[HSE12s] rhombohedral CdHg₄SeTe₄ [R3m], under biaxial strain of +4.5% in the (11-20) plane: theoretical bandgap = 0.00 eV
[rigid-ion Morse (force field)] monoclinic GeO₄Si [Cm] (remark: doubtful): volume per atom = 19.6 Å3/atom
[r2SCAN] Sn4PbSi3 [R3m], on the lattice of Sn4GeSi3: DOS near EF (about ±0.2 eV) = 0.148 states/eV per atom
[MACE-MPA-0 (machine-learned potential)] Co3Si [Pm-3m] (remark: without LO-TO splitting): ω_max(Γ) = 287 1/cm
[r2SCAN] rhombohedral Ge₂LaRu [R-3m] (remark: doubtful): isotropically averaged Drude plasma energy = 4.180 eV, ab-plane unscreened plasma frequency = 4.734 eV, Drude plasma frequency for light polarized along c = 2.756 eV
[rev-vdW-DF2] trigonal HfS₄Ti [P-3m1], under biaxial strain of +1.2% in the (0001) plane: strain energy per atom = 2.927 meV/atom, average in-plane stress (tensile positive) = 1.911 GPa
[r2SCAN] bcc Ba: C44 = 9.37 GPa, Poisson's ratio (Voigt–Reuss–Hill average) = 0.210, vL (polycrystal) = 2.185 km s⁻¹, transverse elastic wave velocity in the polycrystal = 1.323 km s⁻¹, Debye characteristic temperature from elastic data = 108.3 K; vs lab value: C44 9.5 GPa (single crystal), Poisson's ratio 0.28 (bcc), longitudinal speed of sound 2080 m/s, or 2.08 km/s (295 K), transverse speed of sound 1160 m/s (295 K), Debye temperature 110 K (bcc)
[r2SCANh] monoclinic Cd₃PbS₄ [Cm], under biaxial strain of +3% in the (100) plane: theoretical direct band gap = 2.640 eV
[HSE06] cubic Cr₄HfTi [F-43m]: Poisson's ratio (Voigt–Reuss–Hill average) = 0.351, vL (polycrystal) = 6.030 km s⁻¹, transverse elastic wave velocity in the polycrystal = 2.886 km s⁻¹, Debye characteristic temperature from elastic data = 403.5 K
[rSCAN] orthorhombic Ge₂MgO₅ [Cmcm] (remark: doubtful: it includes the strain energy of another functional's geometry): heat of formation = -2.13 eV/atom
[r2SCAN] monoclinic Al₂AsInP₂ [Cm]: hole effective mass (harmonic mean over directions) = 0.305 m_0, GH = 43.53 GPa, VRH Young's modulus = 110.2 GPa, Poisson's ratio (Voigt–Reuss–Hill average) = 0.266, Vickers hardness HV from an empirical formula = 6.573 GPa
[HSEsol] tetragonal LuO₈V₂Y [I-4]: theoretical direct band gap = 4.218 eV